Formula, Symmetry, System, Theory, Remark, Result
H-terminated Ge(111), -, "reaction SiHCl3(g) + H* → SiHCl2* + HCl(g) (exchange with a surface group; the two bonds swap partners) at a surface Ge atom, 1.25 nm² supercell", r2SCAN+rVV10, not checked against measurements, "adsorption energy before reaction (negative if bound) -0.24 eV; reaction energy (from the separated reactants to the separated products) 0.48 eV; reaction energy (from the separated reactants to the adsorbed products, before desorption) 0.28 eV; desorption energy of the gaseous product 0.20 eV"
antipolar Pbca phase of HfO₂ with 3.12% Ti substitution on the cation sublattice, -, "unstressed, disorder represented by a single Hf₃₁TiO₆₄ quasirandom cell", r2SCAN+rVV10, not checked against measurements, computed band gap (counting any defect levels) 3.47 eV
B2 RuAl, Pm-3m, "(110) top surface, current in that plane and perpendicular to [001], single crystal with fully diffuse surfaces", r2SCAN + a Boltzmann size-effect model, not checked against measurements; its bulk resistivity comes from a calculation that missed its lab check, thin-film resistivity at 295 K (5 nm thick) 14.2 μΩ cm; thin-film resistivity at 295 K (10 nm thick) 10.4 μΩ cm; thin-film resistivity at 295 K (20 nm thick) 8.48 μΩ cm
bare non-crystalline InGaZnO₄, -, "surface O atom (bonded to Ga, Zn and In; 2.0 Å below the surface's top heavy atom)", r2SCAN on r2SCAN+rVV10 geometries, "one small patch, and a learned potential made the glass", "Bader charge of O (ground state) -1.25 e; Bader charge of O (with the core hole, counting its charge) -0.77 e"
O on N's site in a stack of amorphous HfO₂ between TiN(111) electrodes with 5.2 more O per nm², -, "within the electrode, d = 3.6 Å from interface 1, site with 6 Ti bonds, 8.6×10¹³ cm^-2", LAK, one site in one model, Bader charge of the O atom -1.47 e
quartz (O₂Si), "P3₂21, No. 154", "N–Al complex (N(O)–Al(Si)), charge 0, spin 1, about C1 symmetry, nucleus: Si with 3 O at 1.59 Å and 1 N at 1.77 Å, 1.77 Å from the atom with the most spin", HSE06 hybrid DFT, -, net spin on the atom (in its Voronoi cell) 0.009 electrons; net s spin on the atom (in its PAW sphere) -0.006 electrons; net p spin on the atom (in its PAW sphere) -0.012 electrons; net d spin on the atom (in its PAW sphere) 0.007 electrons
"AlN(10-10), with one NH2 on each top Al and one H on each top N", -, "band of the Al-N stretch of NH2 bonded to Al (mixed with the motion of the slab's own bonds; 2 modes per cell) at the reacting site before the step N-H* + SiMe3(NMe2) → N-SiMe3* + HNMe2, 0.9 nm² cell", DFT (PBEsol), -, mean length of the stretching bonds 1.843 Å
bulk InAs (F-43m) in which 3.7% of the indium sites are occupied by tin (impurity density 6.6×10²⁰ cm⁻³), -, "periodic dopant array, charge state q = 0, cell fixed to the undoped r2SCAN+rVV10 lattice, no SOC", HSE06 on r2SCAN geometries, this method missed its lab check, rise of the absorption edge (undoped host with as many electrons in rigid bands) 1.514 eV; optical effective mass (undoped host with as many electrons in rigid bands) 0.233 m_e; unscreened plasma energy (undoped host with as many electrons in rigid bands) 1.97 eV
fluorite CaF₂, -, "Li at an interstitial site (Liᵢ), in the lowest-energy configuration along its migration path", DFT (PBEsol), not checked against measurements, "relaxation volume (charge +1, Fermi level at the valence band top) 4.4 Å³; relaxation volume (charge +1, Fermi level at the conduction band bottom) 15.2 Å³"
Co/Si-terminated CoSi(100): SiH₃OC(CH₃)(CHC(CH₃)(O))* -> SiH₂OC(CH₃)(CHC(CH₃)(O))* + H*, -, -, optB88-vdW//rev-vdW-DF2, "the same calculation in rev-vdW-DF2 missed its lab check; a lower, chelated state may have been missed; it probably has a faster way to split", activation barrier from the adsorbed reactant 0.22 eV
SnO₂ (P42/mnm) at a substitutional Mo doping level of 8.6×10²⁰/cm³ (3.12% of Sn positions), -, "neutral dopants in a periodic supercell, undoped r2SCAN lattice parameters, without SOC", r2SCAN meta-GGA, "the same calculation in HSE06 missed its lab check; dopant states pin the Fermi level, so the carrier count is an estimate", Fermi level above the valence band edge 2.183 eV; rise of the absorption edge 0.436 eV
missing oxygen atom in amorphous In-Zn oxide with an In-to-Zn atomic ratio of 1:1, -, "162-atom cell, configuration 3", HSE06 (relaxed in HSE06), a learned potential made the glass; not checked against measurements; the RPA puts such levels lower in energy, "transition level below conduction band (+2/0, between each charge's most stable site) -0.47 eV"
unsupported (100) nanosheet comprising 6 cationic layers of t-HfO₂ (P42/nmc), -, "Miller indices referred to a 3.6 × 3.6 × 5.2 Å cell, clean surface", r2SCAN on r2SCAN+rVV10 geometries, "not checked against measurements; the film left that phase as it relaxed, and what it became depends on the search", "excess energy per surface area (mean of both faces, relative to the crystal) 1.318 J/m²; energy relative to the bulk monoclinic (P21/c) phase 651.7 meV per cation; magnitude of the difference between its faces' vacuum levels 0.00 eV"
the transition state of the gas-phase abstraction Ir(acac)(cod) + OH → Ir(CH3C(O)CHC(CH2)O)(cod) + H2O, -, "doublet path; acac: acetylacetonate, cod: 1,5-cyclooctadiene", ωB97X-D3(BJ), -, magnitude of the imaginary frequency 1115 cm-1; Ir-O distance (additional bond between the two reactants) 2.12 Å; Ir-O Mayer bond order (additional bond between the two reactants) 0.52; total Hirshfeld charge on the first reactant's atoms 0.09 e; net spin population on the first reactant's atoms 0.98
"AlN (wurtzite), Lu content 41.7% of cation sites", -, "σ = 0, Al₂₈Lu₂₀N₄₈ SQS (one configuration), lowest path found for P reversal of 48 f.u., no constraint on the path", HSE06 on r2SCAN+rVV10 geometries, not checked against measurements, switching barrier 44.2 meV per formula unit
"amorphous multicomponent oxide with In, Ga and Zn cations in a mole ratio of 2:1:1", -, "In atom (neighbours O at 2.10, 2.11, 2.12, 2.18 and 2.19 Å; nearest metal In at 3.07 Å; 4.87 Å from the defect) at an O vacancy (charge +1; the missing O was bonded to 2 In and 2 Zn; nearest metals In at 2.1 Å, Zn at 2.2 Å, In at 2.3 Å, Zn at 2.5 Å and Zn at 3.5 Å)", HSE06 on r2SCAN geometries, a learned potential made the glass; it may ionize in a larger cell; this form is never the stable one in HSE06, net s spin on the atom (in its PAW sphere) 0.002 electrons; net p spin on the atom (in its PAW sphere) 0.001 electrons; net d spin on the atom (in its PAW sphere) 0.000 electrons